silanol-terminated SiO2 (α-cristobalite, (101) face) with 4.9 single ≡Si–OH sites per nm², O atom (in Cl2HMoO2; bonded to Mo) of the adsorbed product of the step O-MoOCl3* + H2O → O-MoOCl2(OH)* + HCl (earlier: MoOCl4 binds at O-H and loses Cl as HCl), areal coverage of 0.61 per square nanometer by r2SCAN on r2SCAN+rVV10 geometries (remark: the product may have lower forms) → ground-state q_Bader(O) -0.68 e, QTAIM charge of O in the presence of the core hole, including the hole's charge -0.45 e, screening electrons gained by the adsorbate with the core hole (Bader count, which overstates charge transfer) 0.26